DFT results

InGa3NAs3 in P3m1, #156 was studied in PET-OMat-S (machine-learned potential), where its lowest Γ-point phonon frequency excluding acoustic modes (imaginary reported as negative) equals 38.66 1/cm. Within MACE-MPA-0 (machine-learned potential), TiSn3S8 in R-3m is found to have a lowest Γ-point phonon frequency excluding acoustic modes (imaginary reported as negative) of 53.27 1/cm. Within PET-OMat-S (machine-learned potential), Ru6Ga5Sn in Cmmm, #65 is found to have a lowest Γ-point phonon frequency excluding acoustic modes (imaginary reported as negative) of 79.27 1/cm. C10H12Br2CuN4O2 in P-1, #2 was studied in rVV10, where its lowest Γ-point phonon frequency excluding acoustic modes (imaginary reported as negative) equals 38.74 1/cm. Cu4Ag5 in I4/mmm, #139 was studied in EAM (force field), where its lowest Γ-point phonon frequency excluding acoustic modes (imaginary reported as negative) equals 70.21 1/cm. Within PBEsol, Li2CaMgF6 in R3, #146 is found to have a lowest Γ-point phonon frequency excluding acoustic modes (imaginary reported as negative) of 126.7 1/cm. Ni5BiIn9 in P31m was studied in PET-OMat-S (machine-learned potential), where its lowest Γ-point phonon frequency excluding acoustic modes (imaginary reported as negative) equals 25.69 1/cm. Within PET-OMAD-S (machine-learned potential), NbV5C3 in P31m is found to have a lowest Γ-point phonon frequency excluding acoustic modes (imaginary reported as negative) of 207.1 1/cm.